Calculated properties

formula  space group  case  theory  remark  result
a-Bi₂O₃-Al₂O₃-TeO₂ (24 mol% Bi₂O₃ and 13 mol% Al₂O₃, balance TeO₂)  -  -  r2SCAN  a learned potential made the glass  DC dielectric constant 20.320
Co₄Ni₇Ir  P1̄  -  r²SCAN + spin-orbit coupling  -  orbital contribution to the Ir magnetic moment with spins oriented along [1 −0.64 0.98] 0.103 μB; orbital contribution to the Ir magnetic moment with spins oriented along [1 0.67 −0.43] 0.103 μB
Zr₃IrCu₂Al₃  P6̄2m  193Ir Mössbauer spectrum  r2SCAN  -  Ir quadrupole splitting -2.09 mm/s; electric field gradient Vzz at Ir -13.5 ×10²¹ V/m²; EFG asymmetry parameter η at the Ir site 0.00
NbVO4  P21/c  -  r²SCAN + spin-orbit coupling  -  magnetocrystalline anisotropy constant 0.048 MJ/m³; magnetic anisotropy ΔE 0.020 meV per magnetic atom